Calculated properties

Formula  Symmetry  Case  measured  Functional  Remark  Result
Pd6PtSc  P4/mmm, tetragonal  neutral Va_{Pt}, 32-atom simulation cell, with respect to the elemental phases  -  GGA-PBEsol  -  defect formation energy 1.48 eV
trigonal Na3InCl6  P-31c  S substituting for Cl, 1 in 24  -  HSE06 hybrid DFT  -  calculated widest gap near the Fermi level 2.146 eV; calculated gap between filled and empty levels 2.146 eV; net spin moment of the cell 1 μB; largest spin moment on one atom 0.704 μB
GaPd2Y3  P4/mmm, tetragonal  -  -  AM05  -  density of states within about 0.4 eV of the Fermi level 0.621 states/eV per atom
V2Ta2C3(001)  C2/m, monoclinic  14.9 Å thick film  -  GGA-PBEsol  -  work function 3.84 eV
Sr2InNbO6  P21/c  (010) surface, 5.8 Å film  -  HISS  -  calculated band gap 4.96 eV
Bi2Au3K2Fr  R-3m, rhombohedral  -  -  GAM  -  mean electron mass 0.17 m_e
CoTeBr  Pmmn  -  -  HSE06 hybrid DFT  -  largest spin moment on one atom 0.861 μB
Ag6LaSr2  -  (10-10) thin film, thickness ≈ 14 Å, indexed as {11-20} in the underlying hexagonal cell, Au substituted for the outermost Ag  -  GGA-PBEsol  -  work function 3.41 eV
In3Rh2(0001)  P-3m1, trigonal  10.9 Å thick film  -  HSEsol  -  density of states within about 0.2 eV of the Fermi level 0.452 states/eV per atom
CuPt2S4  P2/m, monoclinic  Pd_{Cu}, 1 out of 4  -  PET-MAD-S 1.6 (machine-learned potential)  -  substitution energy 0.36 eV
ordered Ge0.25Si0.75(001)  Pmmn, orthorhombic  10.9 Å film with H-terminated surfaces  -  HSE12  -  electron affinity 3.36 eV
Mg3Sr4  P6/mmm, hexagonal  -  -  HSE06 hybrid DFT  -  density of states within about 0.4 eV of the Fermi level 0.898 states/eV per atom
D03 GaFe3  -  Pd_{Fe} (next to 8 Fe), 1 out of 24  -  r2SCAN meta-GGA  -  substitution energy 0.41 eV
Ir2Lu5  C2/c, monoclinic  -  -  r2SCAN+SOC  -  density of states within about 0.4 eV of the Fermi level 0.779 states/eV per atom
GeCu2O4  Fddd, orthorhombic  W_{Ge}, 1 out of 4  -  r2SCAN meta-GGA  -  lattice constant a 7.972 Å; lattice constant b 7.958 Å; lattice constant c 9.905 Å; mean distance from the doped site to its 4 nearest neighbours 1.798 Å; change in volume per atom 3.581 %
4Hc-TaSe2  -  -  -  HISS  -  density of states within about 0.4 eV of the Fermi level 0.536 states/eV per atom
ordered In0.2Ga0.6Al0.2P(010)  Cm, monoclinic  5.9 Å thick film  -  r2SCAN+D4  -  electron affinity 4.85 eV
Ti5Sb3  I4/mcm  -  -  DFT-LDA  doubtful: it includes the strain energy of another functional's geometry  energy of formation -0.49 eV/atom
ScAgTiSe4  Imma  -  -  GGA-PBEsol  -  volume 23.0 Å³/atom
Pd6BBi2  Fm-3m  -  -  OFR2  doubtful  density of states within about 0.2 eV of the Fermi level 0.492 states/eV per atom
Ti2PbSrO6  C2/m, monoclinic  neutral Va_{Ti} (site 2 of 2), calculated in a cell of 40 atoms  Pb0.5Sr0.5TiO3 (alloy): optical gap = 3.55 eV (film)  GGA-PBEsol  -  calculated widest gap near the Fermi level 1.363 eV; calculated gap between filled and empty levels 1.363 eV
HgCd2SSe2(11-20)  P3m1, trigonal  6.4 Å thick film  -  TASK  -  ionization energy 5.76 eV
ordered CdSn0.5Ge0.5P0.5Sb1.5  P1, triclinic  -  -  r2SCAN meta-GGA  -  bulk modulus 49 GPa
Al2Rh6B  Fm-3m, cubic  In_{Al}, 1 out of 8  -  GGA-PBEsol  -  substitution energy 0.96 eV